Calculated properties

Formula & Symmetry & System & Theory & Result & measured \\
\hline
BeS$_2$TeZn$_2$ & Imm2 & (010) surface, 7.8 Å film & PET-OMat-S (machine-learned potential) & surface energy γ 0.36 J/m^2 & - \\
gamma-Si3N4 & Fd-3m & Ge substituting for Si (4-fold site), 1 in 12 & PET-OMat-S (machine-learned potential) & substitutional energy 2.06 eV & - \\
H$_4$Li$_4$O$_{10}$SSe & P1 & - & MACE-MPA-0 (machine-learned potential) & incompressibility 32 GPa & - \\
samarium metal & P6$_3$/mmc & (0001) surface, 6.1 Å film & PBE & N(E) within ~0.2 eV of E$_F$ 7.411 states/eV per atom; spin polarization near the Fermi level 84.30 %; maximum local spin moment 5.719 Bohr magnetons & - \\
TiNbN2 & I41/amd & (001) surface, 4.3 Å film & PBEsol & ⟨d$_{NN}$⟩ 2.116 Å; film thickness measured between the outermost atomic centers 2.365 Å; minimum interatomic distance 2.094 Å & - \\
BaO$_9$Sr$_2$Ti$_3$ & P$\bar{3}$m1 & neutral missing strontium atom ($\mathrm{v_{Sr}}$), 30-atom cell, from the pure elements & r²SCAN & defect formation energy 9.78 eV & - \\
magnesium orthostannate & Pbam & (010) surface, 9.8 Å film & PBE & E$_{vac}$ − E$_{CBM}$ 3.83 eV & - \\
Si$_4$TaW & C2/m & niobium on the tungsten site ($\mathrm{Nb_{W}}$), 25% Nb & r²SCAN & N(E) within ~0.4 eV of E$_F$ 0.233 states/eV per atom & - \\
cobalt metal & Fm$\bar{3}$m & (001) surface, 19.0 Å film & PBEsol & surface energy γ 3.00 J/m^2 & Co (Fm-3m): mean surface energy = 2.282 J/m² (high temperature, near melting point) \\
HfN$_3$Zr$_2$ & Immm & (001) surface, 19.3 Å film & PBE & N(E) within ~0.2 eV of E$_F$ 0.377 states/eV per atom & - \\
HfTiO4 & P21/c & (001) surface, 10.4 Å film & LDA & E$_{vac}$ − E$_{CBM}$ 4.36 eV & - \\
Al$_3$GaN$_4$ & Cm & (010) surface, 4.7 Å film & HSE06@PBE & E$_{vac}$ − E$_{CBM}$ 3.31 eV & - \\